Computed values

Within DFT-HSE06, monoclinic La$_3$Rh$_2$Pt$_7$ [No. 12] is found to have a DOS within ~0.4 eV of E$_F$ of 0.520 states/eV per atom. Within DFT-r2SCAN, Zr at the La position in tetragonal LaRuFeSi$_2$ [No. 119] (sublattice concentration 1/5) is found to have a DOS within ~0.4 eV of E$_F$ of 0.624 states/eV per atom. Within HSE12, a neutral Ti vacancy in TiMo5PtAl [Pmm2] (32-atom cell) (remark: doubtful: the average over energy may be far from the value at the Fermi level itself, and can even change the other way) is found to have a DOS within ~0.4 eV of E$_F$ of 0.573 states/eV per atom. A neutral Al-on-Ag antisite (site 3 of 3) in Ag5Al [P4/mmm] (24-atom cell) was studied in DFT-HSE06, where its DOS within ~0.4 eV of E$_F$ equals 0.221 states/eV per atom. FeIr2Ni8 [C2/m] was studied in HISS, where its DOS within ~0.4 eV of E$_F$ equals 0.292 states/eV per atom, its near-E$_F$ spin polarization equals -23.41 % and its maximum atom-resolved spin moment equals 3.450 Bohr magnetons. Within DFT-HSE06, Pb at the Al position (next to 6 Al, 3 Hf and 3 Nb) in trigonal Hf$_3$NbAl$_2$C$_2$ [No. 156] (sublattice concentration 1/8) is found to have a DOS within ~0.4 eV of E$_F$ of 0.231 states/eV per atom. Within mTASK, beta-Mn-type Mo$_3$Co$_2$N is found to have a DOS within ~0.4 eV of E$_F$ of 0.753 states/eV per atom, a near-E$_F$ spin polarization of -49.64 % and a maximum atom-resolved spin moment of 1.899 Bohr magnetons. Within DFT-r2SCAN, a neutral Pd vacancy in Nb3Pd [Pm-3n] (32-atom cell) is found to have a DOS within ~0.4 eV of E$_F$ of 1.048 states/eV per atom. Ba3Pd3Cu [C2/m] was studied in SOGGA, where its DOS within ~0.4 eV of E$_F$ equals 0.407 states/eV per atom. Within optB86b-vdW, Ir substituting for Rh in TiRhAl5 [P4/mmm] (1 in 4) is found to have a DOS within ~0.4 eV of E$_F$ of 0.414 states/eV per atom. Within r2SCAN+SOC, tetragonal zirconium monosulfide [No. 129] is found to have a DOS within ~0.4 eV of E$_F$ of 0.594 states/eV per atom. LuPt2Si2 [P4/nmm] was studied in r2SCAN+SOC, where its DOS within ~0.4 eV of E$_F$ equals 0.424 states/eV per atom.